DFT results

[PBEsol] La3YAl4O12 (space group Im-3m) (remark: doubtful: the cell and its end members may not have kept one structure): excess enthalpy over a mechanical mixture of Pm-3m LaAlO3 and Pm-3m YAlO3 = 3.051 meV atom⁻¹
[SevenNet-0 (machine-learned potential)] LaY3Al4O12 (space group Im-3m) (remark: doubtful: the cell and its end members may not have kept one structure): excess enthalpy over a mechanical mixture of Pm-3m LaAlO3 and Pm-3m YAlO3 = 1.601 meV atom⁻¹
[r²SCAN] LaYAl2O6 (space group P4/mmm) (remark: doubtful: it includes the strain energy of another functional's geometry): excess enthalpy over a mechanical mixture of Pm-3m LaAlO3 and Pm-3m YAlO3 = 5.333 meV atom⁻¹